[r2SCAN with half a core hole] gallium zinc oxide (amorphous, 1 Ga per 2 Zn), O atom (neighbours Ga at 1.91 Å (which has 4 O), Zn at 1.97 Å (4 O), Zn at 2.09 Å (4 O), Zn at 2.21 Å (4 O)), pristine structure from quench run 5, 1 eV line broadening, absolute energy scale set by the measured peak of ZnO (remark: not checked against measurements; a learned potential made the glass): maximum cross-section σ_max of the 1st of 3 O K-edge absorption peaks = 1.36 Mb, maximum cross-section σ_max of O K-edge absorption peak 2 of 3 = 1.38 Mb, O K-edge XANES intensity at the top of peak 3 of 3 (as a cross section) = 0.51 Mb
[LAK with a full core hole on r2SCAN geometries] indium gallium oxide (amorphous, 1 In per 2 Ga), O atom (neighbours Ga at 1.84 Å (which has 4 O), In at 2.08 Å (5 O), In at 2.27 Å (5 O)), pristine structure from quench run 7, 1 eV line broadening, absolute energy scale set by the measured peak of ZnO (remark: not checked against measurements; a learned potential made the glass): maximum cross-section σ_max of the 1st of 3 O K-edge absorption peaks = 0.71 Mb, maximum cross-section σ_max of O K-edge absorption peak 2 of 3 = 0.84 Mb, O K-edge XANES intensity at the top of peak 3 of 3 (as a cross section) = 0.63 Mb
[r2SCAN with half a core hole] a-InGaZnO (In:Ga:Zn = 2:3:1), O atom (neighbours Ga at 1.91 Å (which has 4 O), In at 2.14 Å (5 O), In at 2.38 Å (6 O), In at 2.39 Å (6 O)), pristine structure from quench run 5, 1 eV line broadening, absolute energy scale set by the measured peak of ZnO (remark: not checked against measurements; a learned potential made the glass): maximum cross-section σ_max of the 1st of 3 O K-edge absorption peaks = 1.44 Mb, maximum cross-section σ_max of O K-edge absorption peak 2 of 3 = 0.81 Mb, O K-edge XANES intensity at the top of peak 3 of 3 (as a cross section) = 0.72 Mb
[LAK with a full core hole on r2SCAN geometries] InGaZnO4 (amorphous, quench rate = 3 K/ps), O atom (neighbours Ga at 1.86 Å (which has 4 O), Ga at 1.89 Å (4 O), In at 2.17 Å (4 O); 2.4 Å from the defect) at an O vacancy (charge 0; the missing O was bonded to 2 In and 1 Ga; nearest metals In at 1.4 Å, In at 2.3 Å, Ga at 2.4 Å, In at 3.1 Å and Zn at 3.2 Å), broadening of 1 eV, energy axis shifted so the ZnO peak matches experiment (remark: not checked against measurements; a learned potential made the glass): maximum cross-section σ_max of the 1st of 3 O K-edge absorption peaks = 1.00 Mb, maximum cross-section σ_max of O K-edge absorption peak 2 of 3 = 0.91 Mb, O K-edge XANES intensity at the top of peak 3 of 3 (as a cross section) = 0.41 Mb